DFT results

According to hybrid DFT (HSE06), Cr2NiB2 (Immm, No. 71) (remark: doubtful: it includes the strain energy of another functional's geometry) has a formation energy of 0.07 eV per atom. At the DFT (PBEsol) level, Hf2Rh2Zn (Immm, No. 71) shows a formation energy of -0.66 eV per atom. According to DFT (r2SCAN), Ru3B2 (Imma, No. 74) (remark: doubtful: it includes the strain energy of another functional's geometry) has a formation energy of -0.07 eV per atom. According to DFT (r2SCAN), SrPd2SnP (I4mm, No. 107) has a formation energy of -0.80 eV per atom. At the DFT (PBEsol) level, ZnMn2CrO6 (R3, No. 146) shows a formation energy of -1.76 eV per atom. At the DFT (r2SCAN) level, Na5InF8 (R-3m, No. 166) (starting from the R-3m structure) shows a formation energy of -2.94 eV per atom. According to DFT-LDA, Au8Li (I4/mmm, No. 139) has a formation energy of -0.17 eV per atom. At the WC level, Ag5FCl4 (I4/mmm, No. 139) shows a formation energy of -0.60 eV per atom. At the RPA@PBEsol level, AgMnS2 (R3m, No. 160) (remark: doubtful: it includes the strain energy of another functional's geometry) shows a formation energy of -0.48 eV per atom. According to DFT (r2SCAN), BaPd2In5 (Immm, No. 71) has a formation energy of -0.59 eV per atom. According to DFT (r2SCAN), PdIn3 (Pmmn, No. 59) has a formation energy of -0.25 eV per atom. At the DFT (PBEsol) level, PtNiAl2 (Fm-3m, No. 225) shows a formation energy of -0.83 eV per atom. According to BEEF-vdW, TiMoReTe6 (Cm, No. 8) (remark: doubtful: it includes the strain energy of another functional's geometry) has a formation energy of -0.24 eV per atom. According to DFT (PBEsol), MgZr2Pt4Zn (R-3m) has a formation energy of -0.88 eV per atom. At the HSE06+D3(BJ) level, BiAs7Te12 (Pm, No. 6) (remark: doubtful: it includes the strain energy of another functional's geometry) shows a formation energy of 0.06 eV per atom. At the DFT (r2SCAN) level, Y2CoReCSi2 (Cm, No. 8) shows a formation energy of -0.72 eV per atom. At the MACE-MPA-0 (machine-learned potential) level, Ni3AgCu2Sb2 (R3m) shows a formation energy of 0.07 eV per atom. According to rMS-RPBEl, AuAgBr6 (P312, No. 149) has a formation energy of 0.05 eV per atom. At the r²SCAN+rVV10 level, NaScSn2O6 (P4/mmm, No. 123) shows a formation energy of -2.14 eV per atom. According to hybrid DFT (HSE06), Cs2CdS2 (Ibam, No. 72) has a formation energy of -1.08 eV per atom. At the PET-OMAD-S+D3(BJ) (machine-learned potential) level, ordered Al0.5Ga0.5S (Cm, No. 8) shows a formation energy of -0.84 eV per atom. At the PET-OMat-S (machine-learned potential) level, YRu2Li3 (P6/mmm, No. 191) shows a formation energy of 0.11 eV per atom. According to DFT (r2SCAN), LiMgAsO4 (I-4, No. 82) has a formation energy of -2.16 eV per atom. Experimentally, ZnS (phase not stated) has a formation enthalpy of -205 kJ/mol (298 K). According to RPA@r²SCAN, zinc sulphide (Cmcm, No. 63) has a formation energy of -0.73 eV per atom. According to r²SCAN+D3(BJ), ordered AlSb0.6As0.4 (C2, No. 5) (remark: doubtful: it includes the strain energy of another functional's geometry) has a formation energy of -0.37 eV per atom. At the DFT (PBEsol) level, YCu2BiO2Se2 (Cm, No. 8) shows a formation energy of -1.37 eV per atom. At the DFT (PBEsol) level, Pb5SnZnTe7 (R3m, No. 160) shows a formation energy of -0.31 eV per atom. At the MS2 level, Sr2HfH8 (C2/m, No. 12) (remark: doubtful: it includes the strain energy of another functional's geometry) shows a formation energy of -0.30 eV per atom. At the DFT (r2SCAN) level, Hf6MoSi (Pm-3) shows a formation energy of -0.02 eV per atom. As measured, ZrO2 (phase not stated) has a formation enthalpy of -1086 kJ/mol (298 K). At the r²SCAN+rVV10 level, anatase-type zirconium dioxide shows a formation energy of -3.73 eV per atom. At the DFT-LDA level, ZrAuAg (I4mm, No. 107) shows a formation energy of -0.41 eV per atom. According to DFT (PBEsol), Li2HgSiSe4 (Aem2, No. 39) has a formation energy of -0.71 eV per atom.